Simulation summary

formula, space group, case, theory, result
MgTi2O10P2, "P21/c, No. 14", Ti self-interstitial, DD-RSH-CAM, transition level above valence band (+4/+3) 2.65 eV; transition level below conduction band (+4/+3) 4.50 eV; transition level above valence band (+3/+2) 3.90 eV; transition level below conduction band (+3/+2) 3.25 eV
zircon-type scandium orthophosphate, -, N atom occupying an O lattice site, HSE, transition level above valence band (+1/0) 1.32 eV; transition level below conduction band (+1/0) 5.37 eV; transition level above valence band (0/-1) 2.57 eV; transition level below conduction band (0/-1) 4.13 eV